Simulation summary

compound, space group, case, functional, remark, result
isolated neutral Si–Au atom pair, -, "lowest electronic state found, relative to the separate atoms", scalar-relativistic LDA, not checked against measurements, interatomic potential energy U(r) at r = 0.6 Å 878.4 eV; interatomic potential energy U(r) at r = 0.7 Å 521.1 eV; interatomic potential energy U(r) at r = 0.8 Å 321.4 eV; interatomic potential energy U(r) at r = 0.9 Å 199.9 eV; interatomic potential energy U(r) at r = 1 Å 123.4 eV; interatomic potential energy U(r) at r = 1.1 Å 76.34 eV
amorphous In-Ga-Zn-O (In:Ga:Zn = 3:1:1), -, "O atom (neighbours In at 2.24 Å (which has 6 O), In at 2.28 Å (5 O), In at 2.32 Å (6 O), Zn at 2.32 Å (5 O), In at 2.38 Å (6 O)), defect-free, quenched sample 3, 1 eV broadening, energy scale calibrated to ZnO's measured peak", LAK with a full core hole on r²SCAN geometries, not checked against measurements; a learned potential made the glass, "oxygen K-edge photoabsorption cross section at peak 1 of 2 0.96 Mb; O K-edge XANES peak height (absolute cross section, 2nd of 2 peaks) 0.88 Mb"
C, Fd-3m, "Mn on C's site, charge +1, 2 unpaired electrons, no free-carrier scattering", PBEsol (partly with r²SCAN force constants) + T-matrix and Boltzmann transport, "the same calculation in r2SCAN missed its lab check on dopants that give free carriers; leaves out scattering by the defect's spin or reorientation; rough, as it's largely extrapolated to long waves; from a small supercell, whose images affect the defect strongly", phonon heat conductivity for 1 × 10²¹ defects per cubic centimeter at 300 K 167 W/(m·K)
4H-silicon carbide, "P6₃mc, no. 186", "point defect Niᵢ, 4H polytype, neutral, 1e20 defects/cm³", PBEsol (partly with r²SCAN force constants) + T-matrix and Boltzmann transport, "the same calculation in r2SCAN missed its lab check; from a small supercell, whose images affect the defect strongly", phonon thermal conductivity normal to the c-axis at 300 K 192 W/(m·K); lattice thermal conductivity along the c axis at 300 K 167 W/(m·K)
a-TiO₂ with a surface OH coverage of 4.1 per nm², -, "reaction O-H* + RuCpEt(CO)2 → O-RuEt(CO)2* + CpH (RuCpEt(CO)2 = dicarbonyl(cyclopentadienyl)(ethyl)ruthenium), 1.46 nm² cell", rev-vdW-DF2//r²SCAN+rVV10, r2SCAN+rVV10 missed its lab check on barriers; a higher saddle may lie on the way; one patch of a glass that a learned potential made, activation energy from the adsorbed state 1.26 eV; transition-state energy relative to the separated reactants 0.44 eV
CaBe2Ge2-type Ge₂LaPt₂, -, r2SCAN structure, PBEsol + Boltzmann transport with a constant mean free path, not checked against measurements, three-axis average of the transverse orbital MR at a field-mean free path product of 100 T nm 2.5 %; three-axis average of the transverse orbital MR at a field-mean free path product of 1000 T nm 61 %; orbital LMR at B × MFP = 100 T nm (mean of three axes) 0.80 %; orbital LMR at B × MFP = 1000 T nm (mean of three axes) 15 %
CH₃NH₂(a) → CH₃NH(a) + H(a) on the Si-terminated (101̄2) face of NbSi₂, -, -, harmonic transition-state theory on rev-vdW-DF2, this method missed its lab check on barriers; the surface itself rearranges, "log10(k1/s⁻¹), forward step, T = 200 °C 4.9; log10(k1/s⁻¹), forward step, T = 300 °C 6.4; log10(k1/s⁻¹), forward step, T = 400 °C 7.5"
amorphous InZnO_x (In/Zn = 1/3), -, "Zn atom (bonded to 4 O; 3.95 Å from the defect) at an O vacancy holding one H (charge +1; as H on metal; the missing O was bonded to 4 Zn; nearest metals Zn at 1.7 Å, Zn at 2.0 Å, Zn at 2.4 Å, Zn at 2.6 Å and Zn at 3.4 Å)", LAK on r²SCAN geometries, such values missed their lab check; a learned potential made the glass; includes a lasting rearrangement of the glass, ⁶⁷Zn NMR quadrupolar coupling parameter C_Q -23.9 MHz
Ni₂SeTaTe, "Pnma, no. 62", "r2SCAN structure, axes b < a < c", r²SCAN, "without dispersion, so weakly bound layers or chains may lie too far apart", Sharvin conductance per unit area through the (001) plane 0.0528 ×10¹⁵ S/m²; Sharvin conductance per unit area through the (100) plane 0.470 ×10¹⁵ S/m²; Sharvin conductance per unit area through the (010) plane 0.402 ×10¹⁵ S/m²; Sharvin conductance per unit area through the (110) plane 0.416 ×10¹⁵ S/m²; Sharvin conductance per unit area through the (101) plane 0.441 ×10¹⁵ S/m²; Sharvin conductance per unit area through the (011) plane 0.394 ×10¹⁵ S/m²
amorphous InGaZnO4 with 6.9 OH per nm², -, "C atom (bonded to H and 2 C; one of 3 alike) of intact adsorbed MgCp2, coverage 0.86 per nm²", r²SCAN+rVV10, "one small patch, and a learned potential made the glass; the surface is metastable, as it has a lower form; partly dissociated, with a bond stretched by over 18%; a bond of the surface opens", d_C-H 1.08 Å; shortest C–C bond length 1.39 Å; maximum C–C bond length 1.42 Å; perpendicular height above the outermost heavy atom of the adsorbate-free substrate 0.5 Å
a (001) superlattice of perovskite SrTiO3 and BaTiO3, -, "2 and 2 cation planes in turn, stress-free, space group Cm", HSE06 on r²SCAN+rVV10 geometries, not checked against measurements, calculated electronic band gap 3.55 eV
amorphous In-Ga-Zn-O (In:Ga:Zn = 10:1:1), -, "O atom (bonded to 4 In; 3.29 Å from the defect) at an O vacancy (charge +2; the missing O was bonded to 4 In; nearest metals In at 2.3 Å, In at 2.4 Å, In at 2.4 Å, In at 2.8 Å and In at 3.4 Å)", r²SCAN, "not checked against measurements; a learned potential made the glass; without the cell's charged background, about 0.2 eV higher per unit of positive charge; with the core hole its sign may differ", "initial-state O 1s core-level binding energy shift relative to the O average in the defect-free film 0.36 eV; ΔEB(O 1s, initial state) with respect to the same site in the defect-free cell 0.09 eV"
silicon, "Fd3̄m, no. 227", "Mg_Si at the 30° Shockley partial, Burgers vector 1/6⟨112⟩, line along ⟨110⟩, glide plane (111), core structure: glide set, with its core atoms paired along the line, one defect per 15.4 Å of line", dielectric-dependent r²SCAN hybrid on r²SCAN geometries, the same calculation in r2SCAN missed its lab check, "defect–dislocation binding energy at midgap EF, q = 0 at the core and q = -1 in the bulk, positive for attraction 0.99 eV"
bare RuAl(110) surface, -, "Ru atom (bonded to 7 C, and to 2 Al and 2 Ru of the surface) of intact adsorbed Ru(EtCp)2, coverage 1.00 per nm²", r²SCAN on r²SCAN+rVV10 geometries, "partly dissociated, with a bond stretched by over 18%; at best metastable, as a reacted form is lower", "Bader charge on Ru in the ground state -0.10 e; Bader charge on Ru in the core-hole state, including the charge of the hole -0.31 e; Bader electron gain ΔN of the adsorbate in response to core ionization (overestimates the transferred charge) 0.96"
monoclinic hafnium oxide, "P2₁/c, no. 14", "point defect Mn_Hf, charge +2, spin 5/2, about C1 symmetry, nucleus: Hf with 7 O at 2.02 to 2.29 Å, 3.89 Å from the atom with the most spin", HSE, -, ∫(ρ↑ − ρ↓) dV over the atom's Voronoi cell -0.019 electrons; s contribution to the site's PAW-sphere spin magnetisation -0.001 electrons; p contribution to the site's PAW-sphere spin magnetisation -0.001 electrons; d-orbital spin population in the atom's PAW sphere -0.018 electrons
the reaction SiOH* → OH* + Si* on Mo(111), -, -, optB88-vdW//rev-vdW-DF2, not checked against measurements, ΔE_rxn (species adsorbed separately) -0.48 eV